Task: estimate the SCAN+rVV10 result for a neutral Ge antisite on the Ti site (Ge<sub>Ti</sub>) in half-Heusler TiPdGe (24-atom supercell, elemental reference states) (remark: doubtful: it includes the strain energy of another functional's geometry).
Answer: ΔE<sub>f</sub> 2.5 eV

Q: What does SG4 give for the (101) surface plane of Y<sub>3</sub>CuZn<sub>2</sub> in No. 123 (6.6 Å slab) (remark: doubtful: it includes the strain energy of another functional's geometry)?
A: The surface energy is 1.4 J m⁻².

Task: estimate the SevenNet-0 (machine-learned potential) result for the (010) surface plane of AgCd<sub>2</sub>GaSe<sub>4</sub> in No. 8 (6.3 Å slab).
Answer: surface energy 0.2 J m⁻²

Task: estimate the r²SCAN+D3(BJ) result for LaAuSi in No. 187.
Answer: density of states N(E) averaged over approximately E<sub>F</sub> ± 0.2 eV 0.616 states/eV per atom and Fermi-surface average of v<sub>F</sub> 2.919 10⁵ m/s

Task: estimate the OFR2 result for the (110) surface plane of Pt<sub>2</sub>Ni<sub>3</sub>B<sub>2</sub> in No. 12 (8.4 Å slab).
Answer: density of states N(E) averaged over approximately E<sub>F</sub> ± 0.2 eV 0.620 states/eV per atom

Task: estimate the HISS result for a (100)-oriented film of Zr<sub>2</sub>Co<sub>2</sub>Sn (≈11-Å-thick layer with the outermost Co substituted by Fe, indices in the ordered crystal's lattice basis).
Answer: magnetic moment 0.5 μB/atom

Q: What does r²SCAN+SOC give for a substitutional Zr impurity at the Al site (Zr<sub>Al</sub>) in fluorite-type AuAl<sub>2</sub> (1/32 substitution) (remark: doubtful)?
A: The density of states N(E) averaged over approximately E<sub>F</sub> ± 0.4 eV is 0.299 states/eV per atom.

Task: estimate the HSE06 hybrid DFT result for a substitutional Al impurity at the Ga site (Al<sub>Ga</sub>) in HfZr<sub>2</sub>Ga<sub>2</sub> in No. 127 (1/12 substitution).
Answer: density of states N(E) averaged over approximately E<sub>F</sub> ± 0.4 eV 0.823 states/eV per atom

Task: estimate the DFT (PBEsol) result for the (10-11) surface plane of Ti<sub>6</sub>Co<sub>7</sub> in No. 166 (8.1 Å slab).
Answer: surface energy 2.8 J m⁻²

Task: estimate the DSH result for a neutral Ga monovacancy (V<sub>Ga</sub>) in Ga<sub>2</sub>SSe<sub>2</sub> in No. 44 (45-atom supercell).
Answer: calculated energy of the lowest unoccupied state relative to the highest occupied state 1.245 eV, total spin magnetic moment of the cell 1 μ_B and highest spin magnetic moment among all atomic sites 0.426 μ_B

Q: What does HISS give for Na2CdPbO4 in P2/m?
A: The calculated maximum gap around the Fermi energy is 2.999 eV and the calculated energy of the lowest unoccupied state relative to the highest occupied state is 2.999 eV.

Task: estimate the DFT-LDA result for the (11-20) surface plane of YInSe<sub>2</sub> in No. 160 (8.1 Å slab).
Answer: ionization potential (IP) 4.8 eV

Q: What does r2SCAN meta-GGA give for the (11-20) surface of HgZnSSe in R3m (6.0 Å film)?
A: The surface energy is 0.3 J m⁻².

Q: What does HSE06 hybrid DFT give for Si substituting for Al (next to 3 Sb and 1 Se) in Al5Sb3Se3 in Pmm2 (5% Si)?
A: The calculated maximum gap around the Fermi energy is 1.425 eV and the calculated energy of the lowest unoccupied state relative to the highest occupied state is 0.000 eV.

Task: estimate the HISS result for a (010)-oriented film of TiSiO<sub>4</sub> (≈9-Å-thick layer with the outermost O substituted by Se, indices in the ordered crystal's lattice basis) (remark: doubtful: the run may have ended in a false, metastable or unconverged electronic or spin state).
Answer: magnetic moment 0.0 μB/atom

Q: What does DFT (PBEsol) give for Pt<sub>3</sub>Ge<sub>2</sub> in No. 63?
A: The density of states N(E) averaged over approximately E<sub>F</sub> ± 0.4 eV is 0.395 states/eV per atom.